Computed values

Zn4SSe2Te (R3m), (11-20) surface, 10.0 Å film / r2SCAN meta-GGA / ionization potential 5.65 eV
Al2SSe2 (I41md), Sb substituting for S, 1 in 6 / r2SCAN+rVV10 / calculated widest gap near the Fermi level 1.175 eV / calculated gap between filled and empty levels 1.008 eV
TiNbCo₆ (Fm-3m), neutral Va_{Co}, 32-atom supercell, referenced to the pure elements / r2SCAN meta-GGA (remark: doubtful: the cells may be in different spin or electronic states, so their differences needn't come from the stated change) / formation energy 0.15 eV
ScNi₂Ag (P4/mmm), Ti_{Sc}, on 1 of 8 sublattice sites / HSE06 hybrid DFT (remark: doubtful: it includes the strain energy of another functional's geometry) / substitution energy 1.27 eV
Nb₃B₄ (C2/m), Al_{B} (3-fold site), on 1 of 20 sublattice sites / DFT (PBEsol) / substitution energy 3.51 eV
Bi2Te3 (Pnma), sheet, 1 layer / HSE06+D3 / calculated smallest direct gap 1.630 eV [experiment: bulk Bi2Te3 (R-3m): smallest direct gap 0.18 eV]
NaSr₃Sb₂H (Immm) / HSE06 hybrid DFT / calculated smallest direct gap 1.617 eV
C15 NbCr₂ (Fd-3m), vanadium at the Cr position, on 1 of 16 sublattice sites / HSE06 hybrid DFT / substitution energy -1.53 eV
WAl, slab model of the (001) surface, ~12 Å thick ({100} of the parent cubic lattice), outermost Al replaced by Si / WC / density of states within about 0.2 eV of the Fermi level 0.406 states/eV per atom
Sr12AgPt3 (R-3) / r2SCAN meta-GGA / formation energy -0.46 eV/atom
ZrIrAs (P-62m) / PET-MAD-S 1.6 (machine-learned potential) (remark: without LO-TO splitting) / highest zone-center phonon 241 cm-1
La₂IrRhP₂O₂ (P-4m2), neutral Va_{O} (site 1 of 2), supercell size: 32 atoms / optB88-vdW / density of states within about 0.4 eV of the Fermi level 0.525 states/eV per atom
Ag₄Cu₃ (001) surface (C2/m), d_slab = 7.5 Å / vdW-DF-cx / work function 4.10 eV
Ca₄La (R-3m), neutral Va_{Ca} (next to 12 Ca), 35-site supercell, μ_Ca at the Ca-rich limit / DFT (PBEsol) / formation energy 1.08 eV
YCu₂Zn₃ (P6/mmm), Cd_{Cu}, on 1 of 12 sublattice sites / r2SCAN meta-GGA / density of states within about 0.4 eV of the Fermi level 0.421 states/eV per atom
ZnAlPS (11-20) surface (R3m), d_slab = 5.7 Å / PET-MAD-S 1.6+D3(BJ) (machine-learned potential) / surface energy 0.98 J/m2
W₂Rh₃Zn (110) surface (P4/mmm), d_slab = 7.8 Å / r2SCAN+SOC / work function 4.73 eV
Fe₃Co₅ (R-3m), neutral Bᵢ, 32-site supercell, μ_Fe at the Fe-rich limit / DFT (PBEsol) / formation energy 0.99 eV
LaHf₂Ir₂ (I4/mmm), neutral Hf_{La}, supercell size: 25 atoms / r2SCAN meta-GGA / density of states within about 0.4 eV of the Fermi level 0.776 states/eV per atom
BaMgAsH (100) surface (P4/nmm), d_slab = 11.0 Å / DFT-LDA / surface energy 0.97 J/m2
magnesium boron nitride (Mg₃BN₃) (P4/mmm), Sr_{Mg} (4-fold site), on 1 of 12 sublattice sites / r2SCAN meta-GGA / substitution energy 2.14 eV
CoNi₈ (I4/mmm), Cu_{Ni} (next to 1 Co and 11 Ni), on 1 of 24 sublattice sites / DFT (PBEsol) / substitution energy 0.26 eV
In3Ga2As3Sb2 (Imm2) / DFT (PBEsol) (remark: without LO-TO splitting) / highest zone-center phonon 231 cm-1
PdSe₆Br₂ (P-1), neutral Va_{Se} (site 2 of 3), supercell size: 27 atoms / r2SCAN+D3(BJ) / mean outward shift of the defect site's first shell of neighbours -0.487 Å / largest shift of a host atom 1.671 Å
La₃Al₂I₂ (P-1) / DFT-LDA / density of states within about 0.4 eV of the Fermi level 0.607 states/eV per atom
L12 Pt3Sn (Pm-3m), (311) surface, 3.6 Å film / vdW-DF2 / work function 5.16 eV
CsSrN9 (C2/c), neutral N vacancy (site 3 of 5), 44-atom cell, from the pure elements / r2SCAN+D3(BJ) (remark: doubtful: it includes the strain energy of another functional's geometry) / formation energy 0.54 eV
HgAsP (R3m), (11-20) surface, 10.2 Å film / mTASK / ionization potential 4.59 eV
MgIn3Ga2O8 (Imm2) / r2SCAN+D3(BJ) (remark: doubtful: it includes the strain energy of another functional's geometry) / energy of mixing from MgGa5O8 and MgIn5O8 in the F-43m structure 17.65 meV/atom
HfTa4Si3 (I4/mcm), (100) surface, 10.0 Å film / r2SCAN meta-GGA / density of states within about 0.2 eV of the Fermi level 0.699 states/eV per atom
ZrGa₂Al₃ (001) surface (C2/c), d_slab = 7.8 Å / HSE12s / work function 4.15 eV
Ta₃Nb₂TiC₆ (P1), neutral Va_{Ta} (site 3 of 3), 24-atom supercell, referenced to the pure elements / MACE-MPA-0 (machine-learned potential) / formation energy 5.22 eV